DFT results

* trigonal GeO2(10-10)/orthorhombic Mg2PN3(100) interface: r2SCAN+rVV10 interfacial work of separation 2.61 J m⁻², minimum distance across the interface d_min 1.88 Å, interface dipole potential step ΔV 4.19 eV
* hexagonal ZrB2(11-20)/TiSi2(010) [Cmcm] interface: r2SCAN+rVV10 interfacial work of separation 3.78 J m⁻², minimum distance across the interface d_min 2.15 Å, interfacial contact potential 0.30 eV
* cubic Nb(110)/monoclinic HfS3(001) interface: r2SCAN+rVV10 (remark: this method failed a lab check: work of separation) interfacial work of separation 3.45 J m⁻²
* cubic Co(110)/orthorhombic La3TaO7(110) interface: r2SCAN+rVV10 (remark: this method failed a lab check: work of separation) interfacial work of separation 1.72 J m⁻²